At the MACE-MPA-0 (machine-learned potential) level, Ca4CoSe5 (R-3m) shows a VRH shear modulus G of 32.35 GPa, a Young's modulus (Voigt–Reuss–Hill average) of 78.96 GPa, an elastic stiffness coefficient c$_{11}$ of 86.43 GPa, an elastic stiffness coefficient c$_{12}$ of 27.05 GPa, an elastic stiffness coefficient c$_{13}$ of 28.36 GPa and an elastic stiffness coefficient c$_{33}$ of 83.12 GPa.

At the r2SCAN level, Mg6SSeTe4 (P3m1) shows an effective mass of electrons of 0.28 m₀.

According to HSE06, RhCo7 (P-6m2) (-2.4% biaxial strain in the (11-20) plane) has an electronic density of states near the Fermi level (within about 0.2 eV) of 0.285 states/eV per atom, a spin polarization near the Fermi level of -32.37 % and a largest on-site spin moment of 2.165 μB.

At the LDA level, SnHgSe2 (I-42d) (remark: without LO-TO splitting) shows a top zone-centre optical mode of 172 1/cm.

At the MVS level, Sc3Sn (Pm-3m) shows a power reflection coefficient at 589 nm of 37.96 %, a n(589 nm) of 2.900, an extinction coefficient κ (λ = 589 nm) of 1.868, a n(193 nm) of 1.846 and an extinction coefficient κ (λ = 193 nm) of 2.147.

At the r2SCAN level, TaNb$_{11}$ (Cmmm) (at 9 GPa) (remark: doubtful: the k-mesh, or the interpolation on it, may be too coarse) shows a lattice parameter a of 4.628 Å, a b of 13.72 Å, a minimum distance from Nb to its nearest neighbors of 2.791 Å and a longest center-to-vertex distance in the Nb coordination polyhedron of 2.834 Å.

According to MACE-MPA-0 (machine-learned potential), Cr$_3$Mo$_3$W$_6$C$_7$N$_5$ (P1) (-0.5% equibiaxial strain in (001)) has a strain energy of 1.003 meV atom⁻¹ and a mean in-plane stress (negative in compression) of -3.287 GPa.

According to r²SCAN+rVV10, PoSe2 (R-3m) has a lattice parameter a of 4.053 Å, a unit cell dimension c of 37.32 Å, a ρ$_{calc}$ of 6.887 g/cc, an average nearest-neighbour interatomic distance of 2.886 Å, a minimum distance from Se to its nearest neighbors of 2.885 Å and a longest center-to-vertex distance in the Se coordination polyhedron of 2.886 Å.

At the r2SCAN level, YNaSSe (R3m) (+3% shear, axes [0001] and [1-100]) shows a median optical transition energy E$_{med}$ of 6.249 eV, a strain energy of 1.788 meV atom⁻¹ and a shear stress component of 0.820 GPa.

At the optB88-vdW level, La2Au6Tl (P-3m1) shows an atomic volume of 23.2 Å3/atom.

At the PBEsol level, WPt2Co (Cmcm) (at 4 GPa) shows an atomic volume of 13.7 Å3/atom.

At the PBEsol level, KPbF3 (Pm-3m) (remark: doubtful; without LO-TO splitting) shows a top zone-centre optical mode of 188 1/cm.

At the PBEsol level, K2SiS3 (C2/m) shows a static dielectric constant ε$_0$ of 8.0.

According to rVV10, Pb$_2$Sb$_2$S$_3$Po$_2$ (P-3m1) has an atomic volume of 30.2 Å3/atom.

At the SevenNet-0 (machine-learned potential) level, SnZn$_3$Co$_4$ (I4/mmm) shows an elastic stiffness coefficient c$_{44}$ of 82.45 GPa, a Poisson's ratio (Hill) of 0.369, a polycrystalline longitudinal elastic wave velocity v$_l$ of 5.001 km s⁻¹, a transverse wave speed c$_T$ in a polycrystalline solid of 2.280 km s⁻¹ and a Debye characteristic temperature from elastic data of 326.7 K.

According to optB88-vdW, Ga3Al4P6As (R3m) has an effective mass of electrons of 0.35 m₀.